First-principles data

[GGA-PBEsol] RbClF6 (R-3m) (remark: doubtful): hole eff. mass (directional harmonic avg.) = 5.183 m_0
[LDA] C8H8N18O8 (No. 2), -1% (001) biaxial strain: hole eff. mass (directional harmonic avg.) = 5.375 m_0
[GGA-PBEsol] Pb7Se3Te4 (No. 166), +1.6% [0001] uniaxial strain, lateral dimensions fixed: hole eff. mass (directional harmonic avg.) = 0.110 m_0, strain energy per atom = 1.644 meV atom⁻¹, longitudinal stress in uniaxial tension (+) or compression (−) = 1.077 GPa
[AM05] beta-Ge3N4 (No. 176), sheared by +3.6% between the [1-100] and [11-20] axes (remark: doubtful): hole eff. mass (directional harmonic avg.) = 6.780 m_0
[LDA] Sn4HfS4Se6 (No. 156), fixed Sn4GeS4Se6 cell: hole eff. mass (directional harmonic avg.) = 0.525 m_0
[r²SCAN] Cd6ZnS2Se5 (No. 160), -3.6% biaxial strain parallel to (0001), zero out-of-plane strain: hole eff. mass (directional harmonic avg.) = 0.319 m_0, strain energy per atom = 30.86 meV atom⁻¹, mean biaxial stress (tension positive) = -5.195 GPa
[r²SCAN+rVV10] C14H8Se2 (P21/c): hole eff. mass (directional harmonic avg.) = 3.383 m_0
[vdW-DF3-opt2] C18H8N4O2 (No. 12): hole eff. mass (directional harmonic avg.) = 1.814 m_0